amorphous indium-gallium oxide (1:2 In:Ga), Ga atom (bonded to 5 O; to 6 O without the defect; 2.01 Å from the defect) at an O vacancy (charge +2; the missing O was bonded to 2 In and 1 Ga; nearest metals Ga at 2.0 Å, In at 2.1 Å, In at 2.5 Å, In at 3.0 Å and In at 3.2 Å) by r2SCAN meta-GGA (remark: such values missed their lab check; a learned potential made the glass; the sign means little, as η is near 1) -> gallium-71 quadrupolar coupling C_Q 16.8 MHz, quadrupolar asymmetry 0.99
amorphous gallium-zinc oxide (1:1 Ga:Zn), Ga atom (bonded to 6 O; 3.93 Å from the defect) at an O vacancy with one H 2.5 Å away (charge -1; as H on metal; the missing O was bonded to 1 Ga and 2 Zn; the metals nearest to the vacant site are Ga at 1.6 Å, Zn at 1.7 Å, Zn at 2.2 Å, Ga at 2.9 Å and Ga at 3.3 Å) by HSE06 on r²SCAN geometries (remark: such values missed their lab check; a learned potential made the glass; metals trap two of the electrons) -> gallium-71 quadrupolar coupling C_Q 14.7 MHz
amorphous oxide with a metal composition of In:Ga:Zn = 2:3:1, Ga atom (bonded to 4 O; 3.67 Å from the defect) at an O vacancy (charge +2; the missing O was bonded to 2 In and 2 Ga; nearest metals Ga at 2.4 Å, In at 2.5 Å, Ga at 2.6 Å, In at 2.9 Å and In at 3.6 Å) by r2SCAN meta-GGA (remark: such values missed their lab check; a learned potential made the glass) -> gallium-71 quadrupolar coupling C_Q 15.3 MHz, quadrupolar asymmetry 0.21
amorphous In-Ga-Zn oxide (In:Ga:Zn = 3:2:1), Ga atom (bonded to 4 O; 3.98 Å from the defect) at interstitial H (charge -1; as H on metal; nearest metals Ga at 1.6 Å, Zn at 1.8 Å, Ga at 2.9 Å, Ga at 3.2 Å and In at 3.4 Å) by HSE06 on r²SCAN geometries (remark: such values missed their lab check; a learned potential made the glass; usually not the lowest form at this charge) -> gallium-71 quadrupolar coupling C_Q 6.6 MHz
amorphous gallium-zinc oxide (1:2 Ga:Zn), Ga atom (bonded to 4 O; 3.48 Å from the defect) at an O vacancy with one H 2.8 Å away (charge -1; as H on metal; the missing O was bonded to 3 Ga; the metals nearest to the vacant site are Ga at 1.5 Å, Ga at 1.6 Å, Ga at 2.5 Å, Zn at 3.3 Å and Zn at 3.7 Å) by HSE06 on r²SCAN geometries (remark: such values missed their lab check; a learned potential made the glass; metals trap two of the electrons, and in HSE06 such forms are almost never as stable as charge +1) -> gallium-71 quadrupolar coupling C_Q 11.7 MHz
amorphous In-Ga-Zn oxide (In:Ga:Zn = 1:4:1), Ga atom (bonded to 4 O; 3.90 Å from the defect) at an O vacancy (charge 0; the missing O was bonded to 3 Ga; nearest metals Ga at 1.4 Å, Ga at 1.7 Å, Ga at 2.0 Å, Ga at 3.3 Å and Ga at 3.7 Å) by LAK on r²SCAN geometries (remark: such values missed their lab check; a learned potential made the glass; includes a lasting rearrangement of the glass) -> gallium-71 quadrupolar coupling C_Q -19.1 MHz
amorphous gallium-zinc oxide (2:1 Ga:Zn), Ga atom (bonded to 4 O and 1 H; to 4 O without the defect; 1.99 Å from the defect) at an O vacancy holding one H (charge +1; as H on metal; the missing O was bonded to 2 Ga and 1 Zn; nearest metals Ga at 1.6 Å, Zn at 2.4 Å, Ga at 2.4 Å, Ga at 3.1 Å and Ga at 3.1 Å) by HSE06 on r²SCAN geometries (remark: such values missed their lab check; a learned potential made the glass) -> gallium-71 quadrupolar coupling C_Q 29.0 MHz
amorphous Ga-Zn oxide (Ga:Zn = 1:5), Ga atom (bonded to 4 O; 3.03 Å from the defect) at interstitial H (charge -1; as a hydroxyl; nearest metals Zn at 2.5 Å, Zn at 2.5 Å, Zn at 2.6 Å, Zn at 2.6 Å and Zn at 2.9 Å) by r2SCAN meta-GGA (remark: such values missed their lab check; a learned potential made the glass; it may ionize in a larger cell; metals trap two of the electrons, and in HSE06 such forms are almost never as stable as charge +1; includes a lasting rearrangement of the glass) -> gallium-71 quadrupolar coupling C_Q -16.1 MHz, quadrupolar asymmetry 0.62
amorphous In-Ga oxide (In:Ga = 1:1), Ga atom (bonded to 4 O; 3.76 Å from the defect) at interstitial H (charge -1; as a hydroxyl; nearest metals Ga at 2.3 Å, In at 2.6 Å, In at 2.7 Å, Ga at 2.7 Å and Ga at 2.7 Å) by r2SCAN meta-GGA (remark: such values missed their lab check; a learned potential made the glass; metals trap two of the electrons, and in HSE06 such forms are almost never as stable as charge +1; includes a lasting rearrangement of the glass; the sign means little, as η is near 1) -> gallium-71 quadrupolar coupling C_Q 10.7 MHz, quadrupolar asymmetry 0.96
amorphous indium-gallium oxide (2:1 In:Ga), Ga atom (bonded to 4 O; 3.84 Å from the defect) at an O vacancy holding one H (charge -1; as H on metal; the missing O was bonded to 1 In and 2 Ga; nearest metals Ga at 1.7 Å, Ga at 1.9 Å, In at 1.9 Å, In at 3.2 Å and In at 3.3 Å) by r2SCAN meta-GGA (remark: such values missed their lab check; a learned potential made the glass; it may ionize in a larger cell; metals trap two of the electrons, and in HSE06 such forms are almost never as stable as charge +1) -> gallium-71 quadrupolar coupling C_Q 30.7 MHz, quadrupolar asymmetry 0.54
amorphous indium-gallium oxide (1:5 In:Ga), Ga atom (bonded to 4 O at 1.80 to 1.89 Å), defect-free, quenched sample 7 by r2SCAN meta-GGA (remark: such values missed their lab check; a learned potential made the glass; the sign means little, as η is near 1) -> gallium-71 quadrupolar coupling C_Q 16.6 MHz, quadrupolar asymmetry 0.90
amorphous oxide with a metal composition of In:Ga:Zn = 5:1:3, Ga atom (bonded to 4 O; 3.15 Å from the defect) at an O vacancy (charge +2; the missing O was bonded to 2 In and 2 Zn; nearest metals Zn at 1.8 Å, Zn at 2.0 Å, In at 2.4 Å, In at 2.4 Å and Ga at 3.1 Å) by LAK on r²SCAN geometries (remark: such values missed their lab check; a learned potential made the glass; includes a lasting rearrangement of the glass) -> gallium-71 quadrupolar coupling C_Q 21.4 MHz
amorphous oxide with a metal composition of In:Ga:Zn = 1:2:1, Ga atom (bonded to 5 O; 3.97 Å from the defect) at interstitial H (charge -1; as H on metal; nearest metals Zn at 1.6 Å, Zn at 1.8 Å, Zn at 2.9 Å, In at 3.3 Å and Ga at 3.5 Å) by LAK on r²SCAN geometries (remark: such values missed their lab check; a learned potential made the glass; usually not the lowest form at this charge; includes a lasting rearrangement of the glass) -> gallium-71 quadrupolar coupling C_Q -20.4 MHz
amorphous gallium-zinc oxide (5:1 Ga:Zn), Ga atom (bonded to 4 O; 3.74 Å from the defect) at interstitial H (charge -1; as H on metal; nearest metals Zn at 1.7 Å, Ga at 1.7 Å, Ga at 2.6 Å, Ga at 2.6 Å and Ga at 3.3 Å) by r2SCAN meta-GGA (remark: such values missed their lab check; a learned potential made the glass; usually not the lowest form at this charge) -> gallium-71 quadrupolar coupling C_Q 31.3 MHz, quadrupolar asymmetry 0.70
amorphous In-Ga oxide (In:Ga = 3:1), Ga atom (bonded to 4 O; 3.67 Å from the defect) at an O vacancy (charge +2; the missing O was bonded to 3 In and 1 Ga; nearest metals In at 2.0 Å, In at 2.0 Å, Ga at 2.2 Å, In at 2.6 Å and Ga at 3.7 Å) by LAK on r²SCAN geometries (remark: such values missed their lab check; a learned potential made the glass; the sign means little, as η is near 1) -> gallium-71 quadrupolar coupling C_Q -23.3 MHz
amorphous In-Ga-Zn oxide (In:Ga:Zn = 1:1:4), Ga atom (bonded to 4 O; 2.65 Å from the defect) at interstitial H (charge -1; as H on metal; nearest metals Zn at 1.6 Å, Ga at 2.2 Å, Ga at 2.6 Å, Ga at 3.0 Å and Zn at 3.1 Å) by LAK on r²SCAN geometries (remark: such values missed their lab check; a learned potential made the glass; usually not the lowest form at this charge; includes a lasting rearrangement of the glass) -> gallium-71 quadrupolar coupling C_Q -27.0 MHz
amorphous oxide with a metal composition of In:Ga:Zn = 3:1:1, Ga atom (bonded to 5 O at 1.85 to 2.01 Å), defect-free, quenched sample 8 by HSE06 on r²SCAN geometries (remark: such values missed their lab check; a learned potential made the glass; the sign means little, as η is near 1) -> gallium-71 quadrupolar coupling C_Q 23.1 MHz
amorphous oxide with a metal composition of In:Ga:Zn = 2:1:2, Ga atom (bonded to 5 O; to 4 O without the defect; 2.55 Å from the defect) at an O vacancy holding two H (charge 0; as two H on metals; the missing O was bonded to 1 In, 1 Ga and 1 Zn; nearest metals Ga at 1.7 Å, Zn at 2.1 Å, In at 2.2 Å, Zn at 3.4 Å and Ga at 3.5 Å) by LAK on r²SCAN geometries (remark: such values missed their lab check; a learned potential made the glass) -> gallium-71 quadrupolar coupling C_Q 4.7 MHz
amorphous InGaZnO4 of low density (5.24 g/cm³), Ga atom (bonded to 4 O; 2.53 Å from the defect) at an O vacancy (charge +2; the missing O was bonded to 1 In, 1 Ga and 1 Zn; nearest metals Zn at 1.8 Å, In at 2.3 Å, Ga at 2.5 Å, Ga at 3.5 Å and In at 4.0 Å) by r2SCAN meta-GGA (remark: such values missed their lab check; a learned potential made the glass; includes a lasting rearrangement of the glass) -> gallium-71 quadrupolar coupling C_Q -18.6 MHz, quadrupolar asymmetry 0.72
amorphous Ga2O3, Ga atom (bonded to 4 O at 1.83 to 1.96 Å), defect-free, quenched sample 5 by HSE06 on r²SCAN geometries (remark: such values missed their lab check; a learned potential made the glass) -> gallium-71 quadrupolar coupling C_Q 23.3 MHz
amorphous oxide with a metal composition of In:Ga:Zn = 1:3:2, Ga atom (bonded to 4 O; 3.96 Å from the defect) at an O vacancy holding one H (charge +1; as H on metal; the missing O was bonded to 2 Ga and 1 Zn; nearest metals Ga at 1.8 Å, Zn at 2.0 Å, Ga at 2.8 Å, Zn at 3.3 Å and Ga at 3.5 Å) by HSE06 on r²SCAN geometries (remark: such values missed their lab check; a learned potential made the glass; includes a lasting rearrangement of the glass) -> gallium-71 quadrupolar coupling C_Q 16.9 MHz
amorphous In-Ga-Zn oxide (In:Ga:Zn = 1:1:2), Ga atom (bonded to 4 O; 3.44 Å from the defect) at interstitial H (charge -1; as a hydroxyl; nearest metals Ga at 2.3 Å, Zn at 2.4 Å, In at 3.0 Å, Ga at 3.1 Å and In at 3.1 Å) by r2SCAN meta-GGA (remark: such values missed their lab check; a learned potential made the glass; it may ionize in a larger cell; metals trap two of the electrons, and in HSE06 such forms are almost never as stable as charge +1) -> gallium-71 quadrupolar coupling C_Q 13.9 MHz, quadrupolar asymmetry 0.88
amorphous oxide with a metal composition of In:Ga:Zn = 2:1:3, Ga atom (bonded to 4 O; to 5 O without the defect; 3.48 Å from the defect) at an O vacancy holding one H (charge -1; as H on metal; the missing O was bonded to 3 In and 1 Zn; nearest metals In at 2.0 Å, In at 2.1 Å, Zn at 2.4 Å, Zn at 3.2 Å and Zn at 3.2 Å) by r2SCAN meta-GGA (remark: such values missed their lab check; a learned potential made the glass; it may ionize in a larger cell; metals trap two of the electrons, and in HSE06 such forms are almost never as stable as charge +1; includes a lasting rearrangement of the glass) -> gallium-71 quadrupolar coupling C_Q 20.4 MHz, quadrupolar asymmetry 0.43